DFT results

PBEsol predicts that Hf2TiSnC4 (P3m1) has a lowest zone-center optical phonon frequency (negative if imaginary) of 66.05 1/cm.
HSE06 predicts that 4H-SiC (P6$_3$mc) (+1.5% [0001]/[1$\bar{1}$00] shear strain) has a lowest zone-center optical phonon frequency (negative if imaginary) of 198.6 1/cm.